| Formula | Symmetry | System | Functional | Remark | Result |
|---|---|---|---|---|---|
| Ru4Zn3Sn | I4/mmm | - | HSE | - | calculated band gap 0.00 eV |
| Cd3ZnSTe3 | R3m | - | GGA-PBEsol | without LO-TO splitting | top optical phonon 269 cm⁻¹ |
| LiAcFeH$_{6}$ | P3m1, No. 156 | -0.5% strain applied along the [0001] axis | r²SCAN | doubtful | hole mass (harmonic mean over directions) 7.155 m_e |
| CmSe$_{2}$ | P4/nmm, No. 129 | - | HISS | - | largest spin moment on one atom 6.849 μB |